Simulation summary

formula & symmetry & theory & result \\
\hline
Sn3S5Se & R3 & PBE+D3(BJ) & hole effective mass (harmonic mean over directions) 0.750 m_e \\
BNbO4 & I41/amd & GGA-PBE & computed largest gap near E$_{F}$ 2.743 eV; computed E$_{gap}$ (HOMO-LUMO) 2.743 eV \\